formula & symmetry & theory & remark & highest zone-center phonon [cm⁻¹] \\
\hline
Al1 Fe2 Rh2 Si1 Ti2 & P-4m2 & GGA-PBEsol & without LO-TO splitting & 375 \\
Cu4 Mo1 Ti3 & R-3m & EAM (force field) & without LO-TO splitting & 263 \\
Ba1 Ca2 Ga2 Zn2 & R-3m & PET-OMat-S (machine-learned potential) & without LO-TO splitting & 191 \\
Al3 Co4 Ta1 & I4/mmm & SevenNet-l3i5 (machine-learned potential) & without LO-TO splitting & 322 \\
Ga1 Nb6 Ti1 & Amm2 & MACE-MPA-0 (machine-learned potential) & without LO-TO splitting & 225 \\
AgScSe2 & P3m1 & PET-MAD-S 1.6 (machine-learned potential) & without LO-TO splitting & 264 \\
Hf2 Pd1 Si2 & P4/mbm & SevenNet-l3i5 (machine-learned potential) & without LO-TO splitting & 457 \\
Mg2 Sc1 Zr2 & I4/mmm & GGA-PBEsol & without LO-TO splitting & 253 \\
Hg6S5Se & P31m & Stillinger-Weber (force field) & without LO-TO splitting & 347 \\
Co5 Pd3 & R3m & EAM (force field) & without LO-TO splitting & 301 \\
Ag1 Au1 O4 Sr2 & C2/m & SevenNet-l3i5 (machine-learned potential) & without LO-TO splitting & 542 \\
ScNiZnAl & F-43m & HSE12 & without LO-TO splitting & 288 \\